When SrBi2Ti2Nb2O12 (P-4m2) is calculated with r2SCAN, the reflectance difference between polarizations at 633 nm is 2 points, the mean interband contribution to Im ε between 800 and 2500 nm is 4.8, the average C_abs/V of a small sphere in water (λ = 700–1350 nm) is 28.5 μm² per μm³ and the average C_abs/V of a small sphere in water (λ = 400–700 nm) is 5.8 μm² per μm³.

When FMg3N3Nb (Pm-3m) is calculated with r2SCAN, the reflectance difference between polarizations at 633 nm is 0 points, the mean interband contribution to Im ε between 800 and 2500 nm is 0.8, the average C_abs/V of a small sphere in water (λ = 700–1350 nm) is 43.2 μm² per μm³ and the average C_abs/V of a small sphere in water (λ = 400–700 nm) is 4.9 μm² per μm³.

When In3O6Sn (R-3) is calculated with r2SCAN, the reflectance difference between polarizations at 633 nm is 2 points, the mean interband contribution to Im ε between 800 and 2500 nm is 0.1, the average C_abs/V of a small sphere in water (λ = 700–1350 nm) is 41.6 μm² per μm³ and the average C_abs/V of a small sphere in water (λ = 400–700 nm) is 2.0 μm² per μm³.

When Li7MgCu4Ge4 (P-43m) is calculated with r²SCAN+rVV10, the reflectance difference between polarizations at 633 nm is 0 points and the redness minus yellowness (a* − b*) is 75.

When NO2SrW (Pmma) is calculated with r2SCAN, the reflectance difference between polarizations at 633 nm is 42 points, the mean interband contribution to Im ε between 800 and 2500 nm is 1.2, the average C_abs/V of a small sphere in water (λ = 700–1350 nm) is 16.7 μm² per μm³ and the average C_abs/V of a small sphere in water (λ = 400–700 nm) is 24.8 μm² per μm³.

When BaBiF4Sr2 (P4mm) is calculated with r2SCAN, the reflectance difference between polarizations at 633 nm is 58 points, the mean interband contribution to Im ε between 800 and 2500 nm is 0.0, the average C_abs/V of a small sphere in water (λ = 700–1350 nm) is 39.0 μm² per μm³ and the average C_abs/V of a small sphere in water (λ = 400–700 nm) is 3.9 μm² per μm³.

When CaNO3Sc3 (Pm-3m) is calculated with r2SCAN, the reflectance difference between polarizations at 633 nm is 0 points, the mean interband contribution to Im ε between 800 and 2500 nm is 4.0, the average C_abs/V of a small sphere in water (λ = 700–1350 nm) is 3.8 μm² per μm³ and the average C_abs/V of a small sphere in water (λ = 400–700 nm) is 59.6 μm² per μm³.

We ran r²SCAN+rVV10 on GeMg4Pt4Sb3 (P-43m) and found that its reflectance difference between polarizations at 633 nm is 0 points and its redness minus yellowness (a* − b*) is -12.

When Ba6Bi3F8Sr (P4mm) is calculated with r²SCAN+rVV10, the reflectance difference between polarizations at 633 nm is 55 points, the mean interband contribution to Im ε between 800 and 2500 nm is 0.0, the average C_abs/V of a small sphere in water (λ = 700–1350 nm) is 37.3 μm² per μm³ and the average C_abs/V of a small sphere in water (λ = 400–700 nm) is 3.8 μm² per μm³.

We ran r2SCAN on SrNiH3 (Pm-3m) and found that its reflectance difference between polarizations at 633 nm is 0 points, its mean interband contribution to Im ε between 800 and 2500 nm is 1.6, its average C_abs/V of a small sphere in water (λ = 700–1350 nm) is 37.0 μm² per μm³ and its average C_abs/V of a small sphere in water (λ = 400–700 nm) is 14.3 μm² per μm³.

We ran r2SCAN on N5O2Sc7 (C2/m) and found that its reflectance difference between polarizations at 633 nm is 8 points, its mean interband contribution to Im ε between 800 and 2500 nm is 2.1, its average C_abs/V of a small sphere in water (λ = 700–1350 nm) is 39.5 μm² per μm³ and its average C_abs/V of a small sphere in water (λ = 400–700 nm) is 6.5 μm² per μm³.

When LiZnSn (F-43m) is calculated with r2SCAN, the reflectance difference between polarizations at 633 nm is 0 points and the redness minus yellowness (a* − b*) is -27.